First-principles data

Sr2Pd4Zn3Sn (P-4m2) was studied in DFT (r2SCAN), where its colour CIELAB (L*) equals 84, its colour CIELAB (a*) equals -3, its colour CIELAB (b*) equals 11 and its colour CIELAB (C*) equals 11. Sr2Mg3Zn4Al (P-4m2) was studied in DFT (r2SCAN), where its colour CIELAB (L*) equals 82, its colour CIELAB (a*) equals 8, its colour CIELAB (b*) equals 4 and its colour CIELAB (C*) equals 9. SrNi4As2 (R-3m) was studied in DFT (r2SCAN), where its colour CIELAB (L*) equals 75, its colour CIELAB (a*) equals 6, its colour CIELAB (b*) equals 5 and its colour CIELAB (C*) equals 7. Ag8InGa4 (C2/m) was studied in DFT (r2SCAN), where its colour CIELAB (L*) equals 91, its colour CIELAB (a*) equals 0.00, its colour CIELAB (b*) equals 4 and its colour CIELAB (C*) equals 4.